Compound & Symmetry & Case & Method & Remark & Result \\
\hline
MgZnO$_{2}$ & R3m & -1.5% biaxial strain in the (0001) plane, other dimensions held & PBEsol & - & average nearest-neighbor distance 1.951 Å; d$_{min}$(Zn–first shell) 1.953 Å; maximum distance from Zn to its first-shell neighbors 1.961 Å \\
Pt$_{2}$AuCu & P4/mmm & - & r2SCAN+D3(BJ) & - & cell volume per atom 15 A^3/atom \\
SbF3 & Ama2 & - & HSE06+D3 & - & lowest Γ-point phonon frequency excluding acoustic modes (imaginary reported as negative) 66.61 1/cm \\
Cu$_{3}$Al$_{5}$ & Amm2 & - & HSE06 & - & cell volume per atom 14 A^3/atom \\
Ta$_{2}$FeCoNi$_{4}$ & Cmmm & - & vdW-DF-cx & - & net magnetic moment μ 0.3 Bohr magnetons per atom \\
Ge$_{3}$Si & P$\bar{4}$m2 & at 2 GPa & LAK & - & directionally averaged hole effective mass (harmonic mean) 0.145 m_0 \\
CdMg$_{3}$ZnS$_{2}$Te$_{3}$ & Cm & -2.4% biaxial strain in the (001) plane & r2SCAN & - & lowest Γ-point phonon frequency excluding acoustic modes (imaginary reported as negative) 41.94 1/cm; direction-averaged optical dielectric constant 5.436; n$_{avg}$ (long-wavelength limit, mean over directions) 2.332 \\
TaV2S5Se & P3m1 & - & r2SCAN+D3(BJ) & doubtful & cell volume per atom 19 A^3/atom \\